Formula  Symmetry  System  Theory  Remark  Result
Ba1 In1  Cmcm  valence-band holes  HSE06 + SOC  -  Seebeck coefficient at 900 K (doping 1e+18 per cm³) -10 μV/K; Seebeck coefficient at 900 K (doping 1e+19 per cm³) -9 μV/K; Seebeck coefficient at 900 K (doping 1e+20 per cm³) -8 μV/K; Seebeck coefficient at 900 K (doping 1e+21 per cm³) 1 μV/K
Mg2AsPO7  Cm  holes  r2SCAN + SOC  -  Seebeck coefficient at 900 K (doping 1e+18 per cm³) 807 μV/K; Seebeck coefficient at 900 K (doping 1e+19 per cm³) 609 μV/K; Seebeck coefficient at 900 K (doping 1e+20 per cm³) 411 μV/K; Seebeck coefficient at 900 K (doping 1e+21 per cm³) 217 μV/K
As1 Cu1 Ga2 S2  I-4m2  valence-band holes  HSE06 + SOC  -  Seebeck coefficient at 900 K (doping 1e+18 per cm³) 694 μV/K; Seebeck coefficient at 900 K (doping 1e+19 per cm³) 501 μV/K; Seebeck coefficient at 900 K (doping 1e+20 per cm³) 308 μV/K; Seebeck coefficient at 900 K (doping 1e+21 per cm³) 136 μV/K
O6 Sb1 Sr1 Ta1  P-31c  valence-band holes  HSE06 + SOC  The holes are so heavy that they may hop rather than move in bands, which the calculation assumes  Seebeck coefficient at 900 K (doping 1e+18 per cm³) 895 μV/K; Seebeck coefficient at 900 K (doping 1e+19 per cm³) 696 μV/K; Seebeck coefficient at 900 K (doping 1e+20 per cm³) 498 μV/K; Seebeck coefficient at 900 K (doping 1e+21 per cm³) 300 μV/K
O6 Sc1 W1 Y1  P-31c  valence-band holes  r2SCAN + SOC  -  Seebeck coefficient at 900 K (doping 1e+18 per cm³) 882 μV/K; Seebeck coefficient at 900 K (doping 1e+19 per cm³) 683 μV/K; Seebeck coefficient at 900 K (doping 1e+20 per cm³) 485 μV/K; Seebeck coefficient at 900 K (doping 1e+21 per cm³) 286 μV/K
wurtzite cadmium selenide  -  conduction electrons  HSE06 + SOC  -  Seebeck coefficient at 900 K (doping 1e+18 per cm³) -366 μV/K; Seebeck coefficient at 900 K (doping 1e+19 per cm³) -182 μV/K; Seebeck coefficient at 900 K (doping 1e+20 per cm³) -61 μV/K
ordered Hf0.75Ti0.25O2  I-42m  conduction electrons  r2SCAN + SOC  -  Seebeck coefficient at 900 K (doping 1e+18 per cm³) -803 μV/K; Seebeck coefficient at 900 K (doping 1e+19 per cm³) -604 μV/K; Seebeck coefficient at 900 K (doping 1e+20 per cm³) -406 μV/K; Seebeck coefficient at 900 K (doping 1e+21 per cm³) -210 μV/K
KLiPO3F·H2O  P21/c  valence-band holes  r2SCAN + SOC  The holes are so heavy that they may hop rather than move in bands, which the calculation assumes  Seebeck coefficient at 900 K (doping 1e+18 per cm³) 823 μV/K; Seebeck coefficient at 900 K (doping 1e+19 per cm³) 624 μV/K; Seebeck coefficient at 900 K (doping 1e+20 per cm³) 426 μV/K; Seebeck coefficient at 900 K (doping 1e+21 per cm³) 225 μV/K
Bi3 In1 S6  Cmc21  conduction electrons  r2SCAN + SOC  The undoped crystal's own electrons and holes change the coefficient by 10 μV/K or more up to 10¹⁸ per cm³ at 900 K, and the second set's often at heavier doping and lower temperature too. Those values hang on the gap, and on giving electrons and holes the same relaxation time. r2SCAN usually makes a gap too narrow. HSE06 gives these bands a gap of 1.46 eV  Seebeck coefficient at 900 K (doping 1e+18 per cm³) -551 μV/K; Seebeck coefficient at 900 K (doping 1e+19 per cm³) -499 μV/K; Seebeck coefficient at 900 K (doping 1e+20 per cm³) -304 μV/K; Seebeck coefficient at 900 K (doping 1e+21 per cm³) -115 μV/K
As4 Ga2 Mg1 Si1  I-42m  valence-band holes  HSE06 + SOC  -  Seebeck coefficient at 900 K (doping 1e+18 per cm³) 657 μV/K; Seebeck coefficient at 900 K (doping 1e+19 per cm³) 460 μV/K; Seebeck coefficient at 900 K (doping 1e+20 per cm³) 272 μV/K; Seebeck coefficient at 900 K (doping 1e+21 per cm³) 124 μV/K
α-cristobalite SiO2  P41212  holes  r2SCAN + SOC  -  Seebeck coefficient at 900 K (doping 1e+18 per cm³) 830 μV/K; Seebeck coefficient at 900 K (doping 1e+19 per cm³) 632 μV/K; Seebeck coefficient at 900 K (doping 1e+20 per cm³) 435 μV/K; Seebeck coefficient at 900 K (doping 1e+21 per cm³) 246 μV/K
Ag1 F6 In1 Mg1  P42nm  valence-band holes  HSE06 + SOC  -  Seebeck coefficient at 900 K (doping 1e+18 per cm³) 838 μV/K; Seebeck coefficient at 900 K (doping 1e+19 per cm³) 640 μV/K; Seebeck coefficient at 900 K (doping 1e+20 per cm³) 441 μV/K; Seebeck coefficient at 900 K (doping 1e+21 per cm³) 238 μV/K
Y4Zr3O12  P-1  electrons  r2SCAN + SOC  -  Seebeck coefficient at 900 K (doping 1e+18 per cm³) -732 μV/K; Seebeck coefficient at 900 K (doping 1e+19 per cm³) -534 μV/K; Seebeck coefficient at 900 K (doping 1e+20 per cm³) -337 μV/K; Seebeck coefficient at 900 K (doping 1e+21 per cm³) -146 μV/K
F10 Sb1 Ta1  P-1  valence-band holes  r2SCAN + SOC  The holes are so heavy that they may hop rather than move in bands, which the calculation assumes  Seebeck coefficient at 900 K (doping 1e+18 per cm³) 917 μV/K; Seebeck coefficient at 900 K (doping 1e+19 per cm³) 718 μV/K; Seebeck coefficient at 900 K (doping 1e+20 per cm³) 520 μV/K; Seebeck coefficient at 900 K (doping 1e+21 per cm³) 323 μV/K
N2 Sr6 Te3  I4/mmm  conduction electrons  r2SCAN + SOC  The undoped crystal's own electrons and holes change the coefficient by 10 μV/K or more up to 10¹⁸ per cm³ at 900 K, and the second set's often at heavier doping and lower temperature too. Those values hang on the gap, and on giving electrons and holes the same relaxation time. r2SCAN usually makes a gap too narrow. HSE06 gives these bands a gap of 1.59 eV  Seebeck coefficient at 900 K (doping 1e+18 per cm³) -558 μV/K; Seebeck coefficient at 900 K (doping 1e+19 per cm³) -443 μV/K; Seebeck coefficient at 900 K (doping 1e+20 per cm³) -249 μV/K; Seebeck coefficient at 900 K (doping 1e+21 per cm³) -75 μV/K
O8 Se1 Ti3  P1  conduction electrons  r2SCAN + SOC  -  Seebeck coefficient at 900 K (doping 1e+18 per cm³) -768 μV/K; Seebeck coefficient at 900 K (doping 1e+19 per cm³) -569 μV/K; Seebeck coefficient at 900 K (doping 1e+20 per cm³) -372 μV/K; Seebeck coefficient at 900 K (doping 1e+21 per cm³) -183 μV/K
SmCuPb  P63mc  holes  r2SCAN + SOC  The undoped crystal's own electrons and holes change the coefficient by 10 μV/K or more up to 10²⁰ per cm³ at 300 K, up to 10²⁰ at 600 K and up to 10²¹ at 900 K, and the second set's often at heavier doping and lower temperature too. Those values, of which some even have their sign reversed, hang on the overlap, and on giving electrons and holes the same relaxation time. r2SCAN can close a real gap. In the DFT code and without spin-orbit coupling, HSE06 gives these bands no gap  Seebeck coefficient at 900 K (doping 1e+18 per cm³) -36 μV/K; Seebeck coefficient at 900 K (doping 1e+19 per cm³) -35 μV/K; Seebeck coefficient at 900 K (doping 1e+20 per cm³) -31 μV/K; Seebeck coefficient at 900 K (doping 1e+21 per cm³) 22 μV/K
K2HfF6 (potassium hexafluorohafnate)  C2/c  conduction electrons  r2SCAN + SOC  The electrons are so heavy that they may hop rather than move in bands, which the calculation assumes  Seebeck coefficient at 900 K (doping 1e+18 per cm³) -802 μV/K; Seebeck coefficient at 900 K (doping 1e+19 per cm³) -604 μV/K; Seebeck coefficient at 900 K (doping 1e+20 per cm³) -405 μV/K; Seebeck coefficient at 900 K (doping 1e+21 per cm³) -204 μV/K
ErAgGe  P-62m  electrons  HSE  -  Seebeck coefficient at 900 K (doping 1e+18 per cm³) -12 μV/K; Seebeck coefficient at 900 K (doping 1e+19 per cm³) -13 μV/K; Seebeck coefficient at 900 K (doping 1e+20 per cm³) -20 μV/K; Seebeck coefficient at 900 K (doping 1e+21 per cm³) -41 μV/K
Hf2N2Se  P63/mmc  electrons  HSE06 + SOC  -  Seebeck coefficient at 900 K (doping 1e+18 per cm³) -586 μV/K; Seebeck coefficient at 900 K (doping 1e+19 per cm³) -389 μV/K; Seebeck coefficient at 900 K (doping 1e+20 per cm³) -199 μV/K; Seebeck coefficient at 900 K (doping 1e+21 per cm³) -65 μV/K
Li1 Na3 O7 P2  C2221  valence-band holes  HSE06 + SOC  The holes are so heavy that they may hop rather than move in bands, which the calculation assumes  Seebeck coefficient at 900 K (doping 1e+18 per cm³) 855 μV/K; Seebeck coefficient at 900 K (doping 1e+19 per cm³) 657 μV/K; Seebeck coefficient at 900 K (doping 1e+20 per cm³) 458 μV/K; Seebeck coefficient at 900 K (doping 1e+21 per cm³) 261 μV/K
Ag2HgGeSe3S  Cm  holes  HSE06 + SOC  -  Seebeck coefficient at 900 K (doping 1e+18 per cm³) 490 μV/K; Seebeck coefficient at 900 K (doping 1e+19 per cm³) 509 μV/K; Seebeck coefficient at 900 K (doping 1e+20 per cm³) 322 μV/K; Seebeck coefficient at 900 K (doping 1e+21 per cm³) 157 μV/K
MgZnTe2  P3m1  holes  HSE06 + SOC  -  Seebeck coefficient at 900 K (doping 1e+18 per cm³) 637 μV/K; Seebeck coefficient at 900 K (doping 1e+19 per cm³) 440 μV/K; Seebeck coefficient at 900 K (doping 1e+20 per cm³) 252 μV/K; Seebeck coefficient at 900 K (doping 1e+21 per cm³) 93 μV/K
Na4OI2  I4/mmm  electrons  r2SCAN + SOC  -  Seebeck coefficient at 900 K (doping 1e+18 per cm³) -482 μV/K; Seebeck coefficient at 900 K (doping 1e+19 per cm³) -287 μV/K; Seebeck coefficient at 900 K (doping 1e+20 per cm³) -117 μV/K
As1 Cu1 In2 Te2  I-4m2  conduction electrons  HSE06 + SOC  -  Seebeck coefficient at 900 K (doping 1e+18 per cm³) -237 μV/K; Seebeck coefficient at 900 K (doping 1e+19 per cm³) -150 μV/K
Au1 F1 O1  R-3  conduction electrons  r2SCAN + SOC  -  Seebeck coefficient at 900 K (doping 1e+18 per cm³) -734 μV/K; Seebeck coefficient at 900 K (doping 1e+19 per cm³) -535 μV/K; Seebeck coefficient at 900 K (doping 1e+20 per cm³) -337 μV/K; Seebeck coefficient at 900 K (doping 1e+21 per cm³) -136 μV/K
Ag1 Ga1 O4 Si1  I-4  valence-band holes  r2SCAN + SOC  The holes are so heavy that they may hop rather than move in bands, which the calculation assumes  Seebeck coefficient at 900 K (doping 1e+18 per cm³) 850 μV/K; Seebeck coefficient at 900 K (doping 1e+19 per cm³) 651 μV/K; Seebeck coefficient at 900 K (doping 1e+20 per cm³) 453 μV/K; Seebeck coefficient at 900 K (doping 1e+21 per cm³) 252 μV/K
SrB2S4  P21/c  holes  r2SCAN + SOC  -  Seebeck coefficient at 900 K (doping 1e+18 per cm³) 736 μV/K; Seebeck coefficient at 900 K (doping 1e+19 per cm³) 538 μV/K; Seebeck coefficient at 900 K (doping 1e+20 per cm³) 339 μV/K; Seebeck coefficient at 900 K (doping 1e+21 per cm³) 139 μV/K
Rb5SiO4(OH)  C2/m  holes  HSE06 + SOC  The holes are so heavy that they may hop rather than move in bands, which the calculation assumes  Seebeck coefficient at 900 K (doping 1e+18 per cm³) 838 μV/K; Seebeck coefficient at 900 K (doping 1e+19 per cm³) 640 μV/K; Seebeck coefficient at 900 K (doping 1e+20 per cm³) 441 μV/K; Seebeck coefficient at 900 K (doping 1e+21 per cm³) 241 μV/K
F8 O2 V2 Zn1  P-1  conduction electrons  r2SCAN + SOC  The electrons are so heavy that they may hop rather than move in bands, which the calculation assumes  Seebeck coefficient at 900 K (doping 1e+18 per cm³) -864 μV/K; Seebeck coefficient at 900 K (doping 1e+19 per cm³) -665 μV/K; Seebeck coefficient at 900 K (doping 1e+20 per cm³) -467 μV/K; Seebeck coefficient at 900 K (doping 1e+21 per cm³) -266 μV/K
Ag1 Al1 Mg2 Te4  I-42m  valence-band holes  r2SCAN + SOC  -  Seebeck coefficient at 900 K (doping 1e+18 per cm³) 694 μV/K; Seebeck coefficient at 900 K (doping 1e+19 per cm³) 497 μV/K; Seebeck coefficient at 900 K (doping 1e+20 per cm³) 303 μV/K; Seebeck coefficient at 900 K (doping 1e+21 per cm³) 129 μV/K
Rb2 Se4 Te1  C2/m  valence-band holes  HSE06 + SOC  -  Seebeck coefficient at 900 K (doping 1e+18 per cm³) 748 μV/K; Seebeck coefficient at 900 K (doping 1e+19 per cm³) 550 μV/K; Seebeck coefficient at 900 K (doping 1e+20 per cm³) 353 μV/K; Seebeck coefficient at 900 K (doping 1e+21 per cm³) 158 μV/K